Computed values

At the DFT (PBEsol) level, MgLi$_{2}$SiSe$_{2}$S$_{2}$ [#5] shows a mean interatomic distance between sulfur and its 4 nearest neighbouring atoms of 2.350 angstrom and a mean interatomic distance between selenium and its 4 nearest neighbouring atoms of 2.471 angstrom.
According to r2SCAN meta-GGA, Cu2HgGeTeS3 [Cm] has a mean interatomic distance between sulfur and its 4 nearest neighbouring atoms of 2.380 angstrom and a mean interatomic distance between tellurium and its 4 nearest neighbouring atoms of 2.617 angstrom.
At the DFT (PBEsol) level, Zn6Se4TeS [C222] shows a mean interatomic distance between sulfur and its 4 nearest neighbouring atoms of 2.347 angstrom.
According to r2SCAN meta-GGA, Cd$_{6}$Te$_{4}$SSe [#8] has a mean interatomic distance between sulfur and its 4 nearest neighbouring atoms of 2.598 angstrom and a mean interatomic distance between tellurium and its 4 nearest neighbouring atoms of 2.827 angstrom.
According to DFT (PBEsol), MgLi$_{2}$SiSeS$_{3}$ [#8] has a mean interatomic distance between sulfur and its 4 nearest neighbouring atoms of 2.351 angstrom and a mean interatomic distance between selenium and its 4 nearest neighbouring atoms of 2.460 angstrom.
According to r2SCAN meta-GGA, Lu$_{6}$In$_{2}$S$_{11}$O [#1] has a mean interatomic distance between sulfur and its 4 nearest neighbouring atoms of 2.675 angstrom.
At the r2SCAN meta-GGA level, Ag$_{3}$Ga$_{2}$AlSeS$_{5}$ [#1] shows a mean interatomic distance between sulfur and its 4 nearest neighbouring atoms of 2.418 angstrom.
According to HSE06 hybrid DFT, MgCd$_{3}$Zn$_{2}$Te$_{2}$S$_{4}$ [#8] has a mean interatomic distance between sulfur and its 4 nearest neighbouring atoms of 2.495 angstrom and a mean interatomic distance between tellurium and its 4 nearest neighbouring atoms of 2.735 angstrom.